Calculated properties

amorphous InGaZnO4 of low density (4.75 g/cm³), In atom (bonded to 5 O at 1.97 to 2.47 Å), defect-free, quenched sample 1 | LAK on r2SCAN geometries (remark: such values missed their lab check, which had only other elements; a learned potential made the glass) | C_Q(¹¹⁵In) -376 MHz
a-InGaZnO (In:Ga:Zn = 3:1:1), In atom (bonded to 6 O; 3.43 Å from the defect) at an O vacancy (charge +2; the missing O was bonded to 1 In and 2 Ga; nearest metals Ga at 2.0 Å, In at 2.1 Å, Ga at 2.3 Å, Zn at 2.7 Å and In at 3.4 Å) | HSE06 on r2SCAN geometries (remark: such values missed their lab check, which had only other elements; a learned potential made the glass) | C_Q(¹¹⁵In) -219 MHz
a-InGaZnO (In:Ga:Zn = 4:1:1), In atom (bonded to 6 O; 3.82 Å from the defect) at an O vacancy holding one H (charge +1; as H on metal; the missing O was bonded to 4 In; nearest metals In at 2.0 Å, In at 2.1 Å, In at 2.2 Å, In at 2.8 Å and In at 3.7 Å) | r2SCAN (remark: such values missed their lab check, which had only other elements; a learned potential made the glass) | C_Q(¹¹⁵In) 125 MHz | EFG tensor asymmetry 0.27
amorphous In2O3, In atom (bonded to 5 O; to 6 O without the defect; 2.36 Å from the defect) at an O vacancy (charge +2; the missing O was bonded to 3 In; nearest metals In at 2.2 Å, In at 2.4 Å, In at 2.6 Å, In at 3.2 Å and In at 3.6 Å) | HSE06 on r2SCAN geometries (remark: such values missed their lab check, which had only other elements; a learned potential made the glass) | C_Q(¹¹⁵In) -249 MHz